According to PBE0-D3(BJ)//ωB97X-D3(BJ), the gas-phase ligand exchange Rh(hfac)(CO)2 + SiH(CH3)3 → RhH(CO)2 + Si(CH3)3(OC(CF3)(CHC(CF3)(O))) (hfac: hexafluoroacetylacetonate) (remark: not checked against measurements) has an activation enthalpy at 298 K relative to the separated reactants on the singlet surface of 95.7 kJ/mol.